[harmonic transition-state theory on r²SCAN+rVV10//rev-vdW-DF2] reaction Mo((CH3)3CN)2(N(CH3)2)2* → Mo((CH3)3CN)2(CH3NCH2)(N(CH3)2)* + H* on Mo(110) precovered with 11.4 Si per nm², 1.75 nm² cell (remark: the same calculation in rev-vdW-DF2 missed its lab check on clean surfaces' barriers; the barrier may be too high, as the path starts above the reactants' lowest state; may be too fast, as any rise to the separated fragments isn't counted): log10 of the probability of reaction per surface impingement from the gas at 300 °C = 0.0
[transition-state theory with Eckart tunneling on PBE0-D3(BJ)//ωB97X-D3(BJ)] the gas-phase oxidative addition CoCp(CO) + H2O → CoHCp(OH)(CO) (remark: the same calculation in ωB97M-V missed its lab check on rates; needs a change of spin, so may be far slower; may be far slower at low pressure): log10 of the HPL rate coefficient (cm³ molecule⁻¹ s⁻¹) on the singlet PES at 100 °C = -30.3, log10 of the HPL rate coefficient (cm³ molecule⁻¹ s⁻¹) on the singlet PES at 200 °C = -26.9, log10 of the HPL rate coefficient (cm³ molecule⁻¹ s⁻¹) on the singlet PES at 300 °C = -24.7, log10 of the HPL rate coefficient (cm³ molecule⁻¹ s⁻¹) on the singlet PES at 400 °C = -23.1
[PBEsol ΔSCF on r²SCAN+rVV10 geometries] uncovered (111) face of copper, F atom (bonded to C; F-C 1.36 Å; one of 4 alike) of intact adsorbed hexafluorobutadiene, coverage 1.14 per nm² (remark: not checked against measurements): F 1s binding energy plus the adsorbate-free surface's work function, minus the 1s binding energy of F bonded to C in gaseous C4F6 at 1.31 Å from its heavy neighbor = -3.96 eV
[scalar-relativistic r²SCAN] isolated neutral Ag–Sb atom pair, lowest electronic state found, positive if the Sb end is positive: electric dipole moment μ(r = 1.4 Å) = 0.03 D, electric dipole moment μ(r = 1.5 Å) = -0.47 D, electric dipole moment μ(r = 1.6 Å) = -0.88 D, electric dipole moment μ(r = 1.8 Å) = -1.48 D, electric dipole moment μ(r = 2 Å) = -1.84 D, electric dipole moment μ(r = 2.2 Å) = -2.03 D
[ωB97M-V//r²SCAN+rVV10] amorphous Al2O3 film surface carrying 7.2 fluorine atoms per nm², reaction Al(NH3)* + NH3(g) → Al(NH3)2* at a top Al atom (originally bonded to 2 O and 2 F), 1.11 nm² cell (remark: not checked against measurements; a state may be metastable; one patch of a glass that a learned potential made; the surface is metastable, as it has a lower form): ΔE_rxn for the ligand-uptake step = -1.27 eV
[r²SCAN+rVV10] sphalerite-type Al0.75Sc0.25N with Zn and Si occupying 2.08% and 2.08% of the cation sublattice, respectively, stress-free, one quasi-random Al34Sc12SiZnN48 cell: Al effective coordination number = 4.0, d_mean(Al), bond length = 1.905 Å, Sc effective coordination number = 4.0, d_mean(Sc), bond length = 2.064 Å, Zn effective coordination number = 4.0, d_mean(Zn), bond length = 2.033 Å
[rev-vdW-DF2//r²SCAN+rVV10] hydroxylated monoclinic ZrO2 (-111) surface with a bridging OH density of 4.5 nm⁻², reaction C4H9S* → C4H8 + S* + H* at a full inhibitor layer of butanethiol (bound by BuSH + OH* → C4H9S* + H2O; 3.0 per nm²), 1.33 nm² cell (remark: r2SCAN+rVV10 missed its lab check on layers' densities and losses): kinetic barrier = 2.26 eV, reaction energy before product desorption = 1.78 eV, E_rxn, separated final state = 2.26 eV, desorption energy E_des of the gas-phase product = 0.48 eV
[HSE06 + transition-state theory with r²SCAN prefactors] oxygen vacancy in amorphous InGaZnO4 (cooling rate 270 K/ps), 168-atom sample no. 3 (remark: a learned potential made the glass; not checked against measurements; corrected for the glass's own relaxation): log10 of the effective defect diffusivity in cm²/s at 100 °C, Fermi level at the conduction band minimum, including trapping at charge 0 = -22.5, log10 of the effective defect diffusivity in cm²/s at 200 °C, Fermi level at the conduction band minimum, including trapping at charge 0 = -17.8, log10 of the effective defect diffusivity in cm²/s at 300 °C, Fermi level at the conduction band minimum, including trapping at charge 0 = -14.8, log10 of the effective defect diffusivity in cm²/s at 400 °C, Fermi level at the conduction band minimum, including trapping at charge 0 = -12.6
[ωB97M-V/SMD//B3LYP-D4] breaking of the Ga-As bond in a cluster model of GaAs, Ga(OH)2(H2O)-AsH2, on reaction with H3PO4 in the aqueous phase, 2 further explicit waters, etchant at 1 mol/L, a path on which the metal first binds the new group (remark: this method missed its lab check; the metal has fewer neighbors than in many solids, so may react far more easily than its film; the metal may hold too few waters; ωB97M-V's barriers on metals are below measured ones): contribution of the gas-phase electronic energy to Δ‡G at T = 25 °C = 78.1 kJ mol⁻¹, continuum solvation contribution to ΔG‡ at 25 °C = 7.6 kJ mol⁻¹, contribution of the zero-point energy change to the free energy of activation at 25 °C = -16.1 kJ mol⁻¹, finite-temperature enthalpy correction to the Gibbs free energy barrier (without ZPVE) at 25 °C = -0.1 kJ mol⁻¹, −TΔS‡ at 25 °C = 0.5 kJ mol⁻¹
[RPBE//rev-vdW-DF2] reaction Ru(cyclo[C(C(CH3)2)CHCHC(CH3)CHCH])(chd)* → Ru(chd)* + cyclo[C(C(CH3)2)CHCHC(CH3)CHCH]* on Ru(0001), chd: 1,3-cyclohexadiene (remark: a bond is so stretched that an adsorbate may be little more than its pieces; the path may not begin at the reactant's pose; no saddle was found on the path): maximum energy along the proposed reaction path, relative to the adsorbed reactant = 0.00 eV
[r²SCAN] alpha-quartz SiO2, pair made of a vacancy on the O sublattice and an As atom occupying a Si lattice site (V_O–As_Si), net spin 1 μB at charge +2 and 0 μB at charge +1, in a metastable form at charge +2 (remark: one charge would lose its carrier to a band; such energies were too low in their lab check): vertical emission energy for radiative capture of an electron by the defect in charge state +2 = 5.65 eV, vertical optical transition energy for hole ionization at q = +2 = 0.96 eV
[ωB97M-V//ωB97X-D3(BJ)] gaseous FeF, name: iron monofluoride (remark: a ground state's spin is unsure): energy change of the cation on relaxation from the neutral geometry = -0.11 eV, negative-ion energy change on relaxing from the neutral's geometry = -0.03 eV
[r²SCAN-D4//PBE0-D3(BJ)] the gas-phase reaction Ti(iBu)(NMe2)3 → TiH(NMe2)3 + Me2C=CH2 (remark: not checked against measurements): one-step activation enthalpy at 298 K = 131.4 kJ mol⁻¹
[rev-vdW-DF2//r²SCAN+rVV10] acetylacetone (enol) adsorbed on aminated monoclinic HfO2(001), with 3.8 bridging NH2 and 3.8 bridging OH per nm², coverage 0.95 per nm², reacted: split into C5H7O2 (on Hf) and H (on N), 1 O-H bond opened (remark: not checked against measurements; the surface is metastable, as it has a lower form; other products may be lower): reactive adsorption energy E_ads vs. gas-phase adsorbate (more negative = stronger binding) = -1.55 eV
[GGA-PBEsol] L12 Al3Sc, Cu atom occupying a Sc lattice site (Cu_Sc) (remark: not checked against measurements): change in defect formation energy at -1.5% volumetric strain under hydrostatic deformation = -32 meV, change in defect formation energy at +1.5% volumetric strain under hydrostatic deformation = 26 meV, formation energy relative to the unstrained crystal at -2% biaxial strain in the (001) plane, most stable orientation = -116 meV, formation energy relative to the unstrained crystal at +2% biaxial strain in the (001) plane, most stable orientation = 12 meV, formation enthalpy change with uniaxial loading along [100] to -1% strain, for the preferred defect orientation = -21 meV, formation enthalpy change with uniaxial loading along [100] to +1% strain, for the preferred defect orientation = -3 meV
[PBE0-D3(BJ)//ωB97X-D3(BJ)] gaseous Zn(CF3), name: (trifluoromethyl)zinc (remark: not checked against measurements): vertical ionization potential = 8.50 eV, adiabatic ionisation potential (AIP) = 8.17 eV, vertical electron affinity = 1.41 eV, adiabatic electron affinity (AEA) = 1.64 eV, vertical detachment energy of the anion = 1.99 eV
[r²SCAN-D4/SMD//B3LYP-D4 with no outer waters and a literature proton hydration energy] the aqueous equilibrium [Ni(C2H7NO)(H2O)4]²⁺ ⇌ [Ni(C2H6NO)(H2O)4]⁺ + H⁺, ligand, in any protonation state: ethanolamine (remark: the same calculation in ωB97M-V/SMD missed its lab check; the method's mean absolute error on like measurements is 4.0 log units): negative base-10 logarithm of the acid dissociation constant at 25 °C = 10.3
[HSE] zircon-type ZrSiO4, pair made of a vacancy on the Zr sublattice and a vacancy on the O sublattice (V_Zr–V_O), in its lowest form at each charge (remark: not checked against measurements): algebraically smallest eigenvalue of Pij, the elastic dipole tensor, in the -2 charge state with EF at the valence-band edge (positive if the crystal expands) = 8.5 eV, middle eigenvalue of the elastic dipole tensor, charge state -2, EF at the valence band maximum (positive for lattice expansion) = 11.8 eV, largest elastic dipole eigenvalue at charge -2, Fermi energy at the valence-band maximum (positive if the lattice expands) = 25.3 eV
[PBEsol + Boltzmann transport with a constant mean free path] Li1 Rh2 Si2 [P4/mbm, #127], r2SCAN structure (remark: not checked against measurements): orbital contribution to the transverse MR ratio (3-axis avg., B·λ = 100 T·nm) = 1.9 %, orbital contribution to the transverse MR ratio (3-axis avg., B·λ = 1000 T·nm) = 41 %, orbital Δρ/ρ (B ∥ I, three-axis average, Bℓ = 100 T nm) = 0.99 %, orbital Δρ/ρ (B ∥ I, three-axis average, Bℓ = 1000 T nm) = 20 %
[r²SCAN-D4//ωB97X-D3(BJ)] the gas-phase dissociative electron attachment e⁻ + CO(OH)2 → HOCO + OH⁻, parent molecule: carbonic acid (remark: not checked against measurements): thermochemical threshold Eth(0 K) = 3.03 eV
[r²SCAN+rVV10] tetragonal (P42/nmc) Hf0.5Zr0.5O2 with Gd on 6.25% of the cation sites and compensating vacancies on 1.56% of the O sites, clamped to the polar phase's (001) plane at 0% biaxial strain, in its own lowest orientation, one quasi-random Hf15Zr15Gd2O63 cell: O effective coordination number = 3.3, d_mean(O), bond length = 2.145 Å
[harmonic transition-state theory on rev-vdW-DF2] dissociation of adsorbed SiBrCl3 into SiBrCl2* and Cl* on Si-terminated C54 TiSi2(111) (remark: this method missed its lab check on barriers): log10(kf/s⁻¹) at 200 °C = 6.5, log10(kf/s⁻¹) at 300 °C = 7.6, log10(kf/s⁻¹) at 400 °C = 8.3, log₁₀(k_−1/s⁻¹), reverse step, per site with θ = 1 for each reacting adsorbate, T = 300 °C = 0.3, log10 of the probability of reaction per surface impingement from the gas at 300 °C = -5.7
[rev-vdW-DF2] Ti(N(CH3)2)3 adsorbed on Si-terminated TiSi(210) (axes b < c < a): minimum adsorbate–surface Ti–Si distance = 2.58 Å, shortest Ti-Ti bond length at the adsorbate/surface interface = 3.10 Å, minimum adsorbate–surface N–Ti distance = 2.19 Å, adsorbate Ti–C bond length = 2.61 Å, longest titanium-nitrogen bond length in the adsorbate = 2.13 Å, longest carbon-nitrogen bond length in the adsorbate = 1.49 Å
[ωB97M-V//ωB97X-D3(BJ)] the gas-phase ligand exchange Si(CH3)3(N(CH3)2) + BH3 → SiH(CH3)2(N(CH3)2) + BH2CH3 (remark: not checked against measurements): heat of reaction ΔH at 298 K = -8.2 kJ mol⁻¹, reaction Gibbs energy ΔrG at 100 °C and 1 bar = -19.3 kJ mol⁻¹, reaction Gibbs energy ΔrG at 200 °C and 1 bar = -22.1 kJ mol⁻¹, reaction Gibbs energy ΔrG at 300 °C and 1 bar = -24.8 kJ mol⁻¹, reaction Gibbs energy ΔrG at 400 °C and 1 bar = -27.5 kJ mol⁻¹